Simulation summary

BiCuOTe (space group P4/nmm) by LAK (remark: doubtful: it includes the strain energy of another functional's geometry) -> formation enthalpy -0.60 eV per atom
Ba2SrCl6 (space group P-62m) by PBEsol -> hole eff. mass (directional harmonic avg.) 1.136 m0, arithmetic mean of the Voigt and Reuss shear moduli 17.86 GPa, Young's modulus (Voigt–Reuss–Hill average) 46.67 GPa, C11 65.38 GPa, C12 33.32 GPa
Zr2InN (space group P63/mmc), +2% biaxial strain in the (11-20) plane by HSE12 -> lowest ω_opt(Γ) (< 0 if imaginary) 62.14 cm⁻¹
half-Heusler TiPtSn by PBEsol+DMFT -> calculated E_g 0.76 eV